According to r2SCAN+rVV10 with HSE06 band edges, Se substituting for As (SeAs) in monoclinic silicon arsenide (C2/m, #12) (Wyckoff 4i, x = 0.04, y = 0, z = 0.32, growth conditions giving the defect its lowest formation energy) has a midgap formation energy of 0.92 eV. At the r2SCAN+rVV10 with HSE06 band edges level, Zn vacancy in Rb2Zn2AsP (P-6m2) (site 1f at 2/3 1/3 0.5, in the growth that favours it most) (remark: further charges may be stable) shows a midgap formation energy of 1.35 eV. At the r2SCAN with HSE06 band edges level, Mg substituting for Cu (MgCu) in wittichenite (BiCu₃S₃) (Wyck. 4a, frac. coords. 0.06 0.17 0.6, most defect-favoring growth limit) shows a midgap formation energy of 0.87 eV. According to r2SCAN with HSE06 band edges, an O vacancy defect (VO) in trigonal Cu₂InGaO₄ (P3̄m1, #164) (Wyckoff 2d, x = 1/3, y = 2/3, z = 0.1, chemical potentials most favourable to this defect) (remark: further charges may be stable) has a midgap formation energy of 2.44 eV.